Relaxed structures from a DFT study of Au on Ge's site at the 90° Shockley partial in Ge (Fd-3m)

They can include metastable forms and reference structures, such as a clean host or a free molecule. Learned potentials proposed many of the starting structures, and made any amorphous part.

The defect in the dipole's cell (AuGe575, charge +1), relaxed in r2SCAN:
576
Lattice="19.6782 -19.7375 0.0104 21.9969 19.7375 -0.0297 0 0 16.0607" pbc="T T T"
Ge 20.49 -16.854 0.013
Ge 22.775 -16.016 0.013
Ge 15.706 -13.592 0.007
Ge 22.685 -13.553 0.007
Ge 18.026 -12.753 0.01
Ge 24.967 -12.686 0.004
Ge 11.003 -10.302 0.017
Ge 18.008 -10.28 0.007
Ge 24.948 -10.238 0
Ge 20.332 -9.456 0.004
Ge 20.376 -6.988 0.004
Ge 15.73 -6.164 0
Ge 22.702 -6.161 -0.002
Ge 29.596 -6.158 0.011
Ge 8.617 -6.142 0.009
Ge 36.353 -3.847 0.006
Ge 8.534 -3.664 -0.002
Ge 15.838 -3.693 0.002
Ge 22.824 -3.695 -0.001
Ge 29.672 -3.702 0.02
Ge 3.834 -2.873 0.021
Ge 18.211 -2.883 -0.001
Ge 18.528 -0.429 0.007
Ge 1.126 0.414 0.03
Ge 7.667 2.923 -0.005
Ge 21.154 2.867 -0.001
Ge 14.355 3.018 0.015
Ge 30.565 3.646 0.045
Ge 23.497 3.699 -0.004
Ge 37.771 3.671 -0.012
Ge 16.658 3.76 0.002
Ge 30.62 6.129 0.032
Ge 16.721 6.198 0.005
Ge 23.612 6.164 -0.003
Ge 32.979 6.929 -0.009
Ge 19.028 6.996 -0.003
Ge 25.95 6.978 -0.001
Ge 19.054 9.446 0.001
Ge 25.985 9.45 -0.003
Ge 14.457 10.258 0.018
Ge 21.356 10.276 -0.007
Ge 28.316 10.27 0.009
Ge 14.432 12.693 0.046
Ge 21.322 12.736 -0.008
Ge 28.293 12.748 -0.005
Ge 16.737 13.467 -0.004
Ge 23.627 13.564 -0.011
Ge 23.527 16.027 -0.013
Ge 18.909 16.824 -0.014
Ge 3.491 -0.408 0.082
Ge 7.949 0.452 0.072
Ge 31.967 -2.86 0.155
Ge 13.925 0.64 0.274
Ge 32.633 -0.503 0.744
Ge 11.603 0.65 1.305
Ge 34.871 -0.656 1.81
Ge 11.037 3.002 1.841
Ge 12.2 -6.085 1.942
Ge 12.238 -3.579 1.875
Ge 28.851 -0.434 1.948
Ge 24.356 0.407 1.926
Ge 8.712 7.074 1.936
Ge 17.018 -16.863 2.013
Ge 19.318 -16.022 2.02
Ge 19.216 -13.561 2.014
Ge 26.117 -13.518 1.996
Ge 14.487 -12.807 2.015
Ge 21.522 -12.734 2.011
Ge 14.494 -10.307 2.008
Ge 21.495 -10.272 2.008
Ge 28.376 -10.238 1.979
Ge 16.832 -9.47 2.016
Ge 30.691 -9.483 1.998
Ge 9.837 -9.435 2.026
Ge 23.8 -9.436 2.008
Ge 30.691 -7.061 2.002
Ge 16.875 -6.988 2.019
Ge 23.839 -6.98 2.006
Ge 9.847 -6.925 2.013
Ge 19.22 -6.173 2.013
Ge 26.15 -6.159 1.997
Ge 5.038 -3.68 2.034
Ge 19.336 -3.702 2.017
Ge 26.257 -3.702 1.998
Ge 35.252 -3.05 2.026
Ge 21.686 -2.876 2.002
Ge 28.57 -2.896 2.028
Ge 7.361 -2.823 2.043
Ge 14.682 -2.819 1.986
Ge 21.982 -0.419 1.984
Ge 17.492 0.418 2.036
Ge 39.358 0.41 1.981
Ge 4.256 2.893 2.014
Ge 17.717 2.876 2.013
Ge 24.65 2.865 1.997
Ge 34.143 3.506 1.99
Ge 20.038 3.697 2.008
Ge 27.033 3.653 1.995
Ge 6.503 3.773 1.98
Ge 13.268 3.897 1.996
Ge 34.145 6.034 1.989
Ge 27.122 6.138 2
Ge 20.148 6.157 2.006
Ge 13.295 6.303 2.008
Ge 15.606 7.032 2.011
Ge 22.466 6.99 2.003
Ge 29.475 6.954 2.049
Ge 15.611 9.462 2.021
Ge 22.505 9.455 2.004
Ge 29.499 9.45 2.023
Ge 17.913 10.259 2.013
Ge 24.824 10.282 2.002
Ge 17.879 12.7 2.016
Ge 24.801 12.752 2.001
Ge 20.161 13.548 2.002
Ge 27.12 13.587 2.003
Ge 20.06 16.003 1.995
Ge 22.339 16.846 1.993
Ge 22.01 19.311 1.998
Ge 32.979 -6.26 2.09
Ge 32.963 -3.831 2.145
Ge 15.178 -0.387 2.084
Ge 4.667 0.438 2.088
Ge 31.676 2.771 2.095
Ge 7.081 -0.351 2.196
Ge 31.141 0.351 2.445
Ge 11.742 -0.356 3.607
Ge 11.135 -2.765 3.91
Ge 27.683 0.383 3.922
Ge 35.818 0.355 3.865
Ge 9.883 3.858 3.863
Ge 9.867 6.283 3.921
Ge 20.495 -16.849 4.029
Ge 22.779 -16.011 4.03
Ge 15.714 -13.587 4.018
Ge 22.678 -13.555 4.02
Ge 18.035 -12.754 4.021
Ge 24.968 -12.725 4.014
Ge 11.003 -10.306 4.026
Ge 18.014 -10.284 4.019
Ge 24.934 -10.277 4.012
Ge 20.336 -9.461 4.016
Ge 27.229 -9.459 3.994
Ge 13.331 -9.434 4.007
Ge 20.377 -6.996 4.015
Ge 27.239 -7.028 4.004
Ge 13.352 -6.928 3.985
Ge 29.55 -6.293 4.006
Ge 22.697 -6.165 4.011
Ge 8.687 -6.052 4.031
Ge 15.714 -6.135 4.024
Ge 29.582 -3.885 4.018
Ge 15.794 -3.652 4.033
Ge 22.812 -3.704 4.008
Ge 8.675 -3.53 4.024
Ge 3.808 -2.881 4.031
Ge 18.188 -2.868 4.026
Ge 25.134 -2.879 3.999
Ge 3.47 -0.416 4.036
Ge 25.366 -0.419 3.976
Ge 38.208 -0.439 3.956
Ge 1.141 0.424 4.013
Ge 20.874 0.409 4.025
Ge 28.163 2.821 4.032
Ge 35.474 2.821 3.976
Ge 14.29 2.907 3.98
Ge 21.161 2.867 4.013
Ge 7.615 3.023 4.014
Ge 16.602 3.705 4.015
Ge 23.503 3.698 4.002
Ge 37.796 3.68 3.987
Ge 16.698 6.16 4.017
Ge 23.62 6.168 4.006
Ge 32.992 6.92 4.007
Ge 19.011 6.969 4.013
Ge 25.961 6.988 4
Ge 12.157 7.074 4.013
Ge 19.045 9.421 4.014
Ge 12.152 9.494 4.017
Ge 26.003 9.469 4.005
Ge 14.468 10.247 4.036
Ge 21.345 10.264 4.012
Ge 28.336 10.315 4.017
Ge 21.315 12.726 4.009
Ge 28.339 12.808 4.008
Ge 16.734 13.502 4.031
Ge 23.617 13.555 4.006
Ge 23.51 16.016 4.001
Ge 18.914 16.84 4.004
Ge 36.353 -3.796 4.053
Ge 18.503 -0.413 4.083
Ge 14.036 0.444 4.064
Ge 30.602 3.588 4.138
Ge 30.634 6.093 4.079
Ge 14.452 12.671 4.063
Ge 31.813 -2.986 4.173
Ge 8.046 0.634 4.299
Ge 31.229 -0.638 4.735
Ge 10.358 0.641 5.339
Ge 28.912 -0.635 5.755
Ge 10.918 2.983 5.87
Ge 17.002 -16.866 6.035
Ge 19.307 -16.031 6.037
Ge 19.209 -13.567 6.034
Ge 26.114 -13.505 6.037
Ge 14.542 -12.747 6.027
Ge 21.516 -12.744 6.031
Ge 14.52 -10.268 6.013
Ge 21.484 -10.282 6.028
Ge 28.381 -10.252 5.998
Ge 16.853 -9.452 6.025
Ge 23.789 -9.457 6.019
Ge 30.684 -9.457 6.033
Ge 9.838 -9.444 6.036
Ge 16.89 -6.98 6.022
Ge 23.817 -7.005 6.021
Ge 30.682 -7.034 6.037
Ge 9.847 -6.938 6.034
Ge 19.231 -6.17 6.022
Ge 26.122 -6.201 6.012
Ge 12.195 -6.093 6.009
Ge 26.188 -3.762 6.015
Ge 5.02 -3.697 6.03
Ge 19.348 -3.706 6.022
Ge 12.226 -3.589 5.984
Ge 28.489 -3.016 6
Ge 21.695 -2.877 6.018
Ge 35.181 -2.93 6.025
Ge 7.325 -2.817 6.021
Ge 34.912 -0.456 5.959
Ge 21.986 -0.421 6.026
Ge 24.315 0.423 6
Ge 39.365 0.409 5.96
Ge 4.258 2.905 6.029
Ge 17.7 2.87 6.027
Ge 24.631 2.879 6.017
Ge 13.229 3.742 5.997
Ge 20.031 3.686 6.018
Ge 27 3.692 6.011
Ge 34.306 3.66 6.025
Ge 6.512 3.795 6.043
Ge 20.145 6.149 6.019
Ge 34.22 6.138 6.013
Ge 13.264 6.189 6.005
Ge 27.107 6.165 6.016
Ge 15.574 6.984 6.025
Ge 22.466 6.98 6.014
Ge 29.457 6.98 6.046
Ge 8.726 7.051 5.956
Ge 15.597 9.424 6.038
Ge 22.504 9.447 6.016
Ge 29.494 9.466 6.027
Ge 17.903 10.231 6.021
Ge 24.823 10.27 6.013
Ge 17.882 12.674 6.02
Ge 24.796 12.741 6.011
Ge 20.159 13.548 6.015
Ge 27.111 13.574 6.013
Ge 20.069 16.01 6.012
Ge 22.35 16.85 6.012
Ge 22.045 19.321 5.993
Ge 32.986 -6.266 6.078
Ge 32.958 -3.844 6.129
Ge 14.638 -2.819 6.066
Ge 6.801 -0.378 6.129
Ge 4.496 0.435 6.071
Ge 17.324 0.423 6.095
Ge 31.979 2.805 6.129
Ge 14.898 -0.35 6.203
Ge 32.633 0.39 6.416
Ge 10.227 -0.388 7.619
Ge 27.915 0.358 7.833
Ge 10.859 -2.801 7.916
Ge 25.507 -0.423 7.948
Ge 36.032 0.369 7.949
Ge 9.885 3.844 7.912
Ge 22.773 -16.018 8.047
Ge 15.719 -13.572 8.044
Ge 22.682 -13.555 8.04
Ge 18.038 -12.743 8.044
Ge 24.964 -12.691 8.036
Ge 11.005 -10.3 8.047
Ge 18.012 -10.273 8.039
Ge 24.942 -10.245 8.031
Ge 13.341 -9.459 8.025
Ge 20.335 -9.453 8.036
Ge 27.246 -9.428 8.006
Ge 13.378 -6.969 8.001
Ge 20.374 -6.987 8.037
Ge 27.272 -6.985 8.021
Ge 15.732 -6.163 8.032
Ge 22.698 -6.163 8.031
Ge 29.581 -6.186 8.041
Ge 8.618 -6.141 8.039
Ge 36.334 -3.806 8.004
Ge 8.535 -3.664 8.029
Ge 15.839 -3.692 8.034
Ge 22.813 -3.697 8.033
Ge 29.619 -3.738 8.046
Ge 18.212 -2.883 8.032
Ge 25.143 -2.873 8.021
Ge 18.529 -0.429 8.041
Ge 38.338 -0.44 7.992
Ge 20.865 0.41 8.021
Ge 28.197 2.826 7.979
Ge 35.505 2.81 8.041
Ge 7.666 2.923 8.026
Ge 21.15 2.866 8.029
Ge 14.354 3.017 8.046
Ge 23.491 3.699 8.023
Ge 37.809 3.696 8.03
Ge 16.657 3.76 8.033
Ge 30.637 6.106 8.033
Ge 16.72 6.198 8.035
Ge 23.61 6.165 8.026
Ge 9.86 6.268 7.965
Ge 32.992 6.931 8.021
Ge 12.16 7.04 8.008
Ge 19.029 6.991 8.027
Ge 25.947 6.981 8.025
Ge 19.056 9.439 8.029
Ge 12.157 9.463 8.013
Ge 25.984 9.452 8.025
Ge 14.463 10.246 8.045
Ge 21.356 10.275 8.024
Ge 28.314 10.276 8.035
Ge 21.324 12.737 8.022
Ge 28.292 12.752 8.024
Ge 16.731 13.495 8.011
Ge 23.628 13.565 8.021
Ge 23.53 16.029 8.02
Ge 18.905 16.828 8.013
Ge 20.487 -16.853 8.05
Ge 3.836 -2.871 8.054
Ge 3.493 -0.406 8.119
Ge 1.128 0.416 8.073
Ge 7.949 0.453 8.103
Ge 30.608 3.607 8.053
Ge 14.442 12.677 8.072
Ge 31.933 -2.99 8.172
Ge 13.926 0.639 8.305
Ge 32.504 -0.644 8.672
Ge 11.604 0.649 9.335
Ge 34.789 -0.647 9.779
Ge 12.238 -3.58 9.906
Ge 11.037 3.002 9.872
Ge 26.117 -13.519 10.028
Ge 21.52 -12.735 10.046
Ge 14.493 -10.307 10.042
Ge 21.494 -10.273 10.041
Ge 28.375 -10.241 10.01
Ge 16.831 -9.47 10.05
Ge 30.689 -9.487 10.03
Ge 23.799 -9.437 10.04
Ge 30.687 -7.066 10.035
Ge 23.837 -6.981 10.038
Ge 9.847 -6.927 10.043
Ge 19.219 -6.173 10.046
Ge 26.148 -6.161 10.029
Ge 12.2 -6.086 9.974
Ge 26.252 -3.704 10.031
Ge 35.232 -3.039 10.03
Ge 21.686 -2.877 10.04
Ge 14.682 -2.819 10.018
Ge 21.982 -0.419 10.026
Ge 28.789 -0.434 9.954
Ge 24.355 0.407 9.974
Ge 39.348 0.406 10.034
Ge 4.256 2.892 10.046
Ge 17.717 2.877 10.045
Ge 24.649 2.866 10.017
Ge 34.151 3.511 10.042
Ge 20.038 3.695 10.039
Ge 27.031 3.657 10.006
Ge 6.503 3.773 10.011
Ge 13.268 3.896 10.027
Ge 34.144 6.038 10.028
Ge 27.121 6.14 10.02
Ge 20.149 6.155 10.037
Ge 13.295 6.303 10.039
Ge 15.607 7.031 10.044
Ge 22.466 6.989 10.034
Ge 8.711 7.072 9.968
Ge 29.5 9.444 10.037
Ge 22.505 9.454 10.034
Ge 17.912 10.258 10.033
Ge 24.825 10.281 10.032
Ge 17.877 12.7 10.026
Ge 24.802 12.751 10.031
Ge 20.16 13.548 10.03
Ge 27.121 13.586 10.034
Ge 20.058 16.004 10.022
Ge 22.336 16.845 10.024
Ge 22.005 19.31 10.038
Ge 17.016 -16.866 10.063
Ge 19.316 -16.024 10.06
Ge 19.215 -13.562 10.051
Ge 14.487 -12.807 10.052
Ge 9.837 -9.438 10.056
Ge 16.875 -6.988 10.052
Ge 32.983 -6.297 10.116
Ge 5.038 -3.681 10.066
Ge 19.336 -3.702 10.052
Ge 28.565 -2.899 10.063
Ge 7.362 -2.824 10.074
Ge 15.179 -0.387 10.116
Ge 4.672 0.439 10.122
Ge 17.494 0.418 10.07
Ge 31.675 2.797 10.131
Ge 29.477 6.947 10.053
Ge 15.611 9.461 10.054
Ge 32.971 -3.879 10.171
Ge 7.084 -0.352 10.228
Ge 31.075 0.388 10.315
Ge 11.741 -0.357 11.638
Ge 11.134 -2.766 11.94
Ge 35.692 0.288 11.934
Ge 9.884 3.856 11.894
Ge 24.971 -12.72 12.046
Ge 24.941 -10.269 12.043
Ge 20.331 -9.466 12.048
Ge 13.327 -9.438 12.04
Ge 27.236 -9.447 12.025
Ge 20.378 -6.999 12.048
Ge 27.254 -7.011 12.035
Ge 13.351 -6.931 12.017
Ge 29.565 -6.265 12.038
Ge 22.7 -6.164 12.045
Ge 36.358 -3.824 12.045
Ge 22.82 -3.703 12.044
Ge 25.146 -2.876 12.037
Ge 38.141 -0.451 11.983
Ge 25.396 -0.419 12.018
Ge 1.145 0.422 12.044
Ge 27.722 0.392 11.977
Ge 28.145 2.841 12.046
Ge 35.422 2.772 12.047
Ge 14.29 2.907 12.011
Ge 21.165 2.868 12.044
Ge 7.616 3.022 12.045
Ge 37.755 3.649 12.03
Ge 16.603 3.706 12.047
Ge 23.51 3.696 12.03
Ge 16.698 6.162 12.049
Ge 23.623 6.167 12.036
Ge 9.867 6.282 11.952
Ge 32.98 6.914 12.044
Ge 19.01 6.972 12.042
Ge 25.965 6.985 12.029
Ge 12.157 7.072 12.044
Ge 19.043 9.425 12.04
Ge 12.15 9.492 12.048
Ge 26.004 9.466 12.034
Ge 21.345 10.263 12.041
Ge 28.34 10.305 12.041
Ge 21.313 12.724 12.038
Ge 28.341 12.8 12.035
Ge 16.733 13.482 12.041
Ge 23.615 13.553 12.036
Ge 23.507 16.014 12.03
Ge 18.907 16.837 12.029
Ge 20.498 -16.85 12.064
Ge 22.781 -16.009 12.063
Ge 15.696 -13.611 12.056
Ge 22.681 -13.553 12.053
Ge 18.02 -12.767 12.055
Ge 11 -10.311 12.059
Ge 18.008 -10.294 12.052
Ge 8.687 -6.055 12.062
Ge 15.712 -6.137 12.057
Ge 29.623 -3.847 12.051
Ge 15.793 -3.654 12.065
Ge 8.675 -3.532 12.054
Ge 3.806 -2.884 12.062
Ge 18.187 -2.868 12.059
Ge 3.473 -0.418 12.067
Ge 18.505 -0.413 12.118
Ge 14.035 0.444 12.095
Ge 20.878 0.41 12.065
Ge 30.617 6.108 12.088
Ge 14.465 10.245 12.071
Ge 14.447 12.669 12.105
Ge 31.868 -2.952 12.171
Ge 30.555 3.618 12.166
Ge 8.048 0.633 12.33
Ge 31.426 -0.533 12.568
Ge 10.359 0.64 13.371
Ge 29.072 -0.587 13.765
Ge 10.919 2.983 13.901
Ge 14.505 -10.292 14.045
Ge 28.382 -10.249 14.029
Ge 23.795 -9.448 14.05
Ge 26.142 -6.177 14.043
Ge 12.193 -6.094 14.04
Ge 26.236 -3.732 14.045
Ge 12.224 -3.59 14.014
Ge 28.546 -2.961 14.034
Ge 21.697 -2.877 14.05
Ge 34.811 -0.652 14.024
Ge 24.339 0.42 14.04
Ge 39.343 0.394 13.974
Ge 24.634 2.878 14.048
Ge 13.229 3.743 14.028
Ge 20.035 3.689 14.048
Ge 26.998 3.693 14.046
Ge 34.177 6.077 14.049
Ge 13.264 6.189 14.036
Ge 20.146 6.154 14.05
Ge 27.106 6.164 14.049
Ge 22.469 6.98 14.045
Ge 8.726 7.052 13.986
Ge 22.505 9.446 14.046
Ge 17.902 10.232 14.05
Ge 24.825 10.268 14.044
Ge 17.878 12.674 14.046
Ge 24.795 12.737 14.04
Ge 20.156 13.545 14.044
Ge 27.113 13.567 14.042
Ge 20.061 16.005 14.039
Ge 22.343 16.847 14.039
Ge 22.032 19.317 14.013
Ge 16.992 -16.879 14.065
Ge 19.298 -16.037 14.067
Ge 19.207 -13.572 14.064
Ge 26.115 -13.504 14.068
Ge 14.505 -12.782 14.059
Ge 21.514 -12.743 14.061
Ge 21.489 -10.28 14.058
Ge 16.84 -9.466 14.055
Ge 30.682 -9.455 14.062
Ge 9.835 -9.446 14.068
Ge 16.885 -6.99 14.052
Ge 23.833 -6.993 14.052
Ge 30.681 -7.031 14.07
Ge 9.845 -6.939 14.065
Ge 19.228 -6.175 14.053
Ge 32.972 -6.244 14.114
Ge 5.02 -3.703 14.059
Ge 19.348 -3.709 14.053
Ge 35.233 -3.045 14.058
Ge 7.324 -2.819 14.05
Ge 14.636 -2.819 14.097
Ge 22.002 -0.422 14.061
Ge 4.499 0.434 14.099
Ge 17.321 0.424 14.126
Ge 4.261 2.904 14.059
Ge 17.703 2.87 14.058
Ge 34.165 3.568 14.062
Ge 6.514 3.796 14.073
Ge 15.573 6.986 14.058
Ge 29.456 6.977 14.08
Ge 15.594 9.427 14.073
Ge 29.492 9.462 14.057
Ge 32.955 -3.815 14.174
Ge 6.802 -0.38 14.159
Ge 14.895 -0.35 14.233
Ge 31.762 2.718 14.167
Au 32.608 0.414 14.486
Ge 10.227 -0.389 15.65
Ge 10.858 -2.801 15.946
Ge 35.995 0.32 15.944
Ge 27.999 0.362 15.862
Ge 9.885 3.844 15.942
Ge 27.252 -9.416 16.036
Ge 13.377 -6.971 16.03
Ge 25.159 -2.865 16.047
Ge 25.561 -0.419 15.98
Ge 38.322 -0.447 16.008
Ge 20.864 0.411 16.046
Ge 28.187 2.838 16.028
Ge 35.461 2.765 16.04
Ge 9.86 6.268 15.995
Ge 12.16 7.041 16.038
Ge 12.156 9.464 16.043
Ge 13.337 -9.461 16.054
Ge 27.287 -6.969 16.052
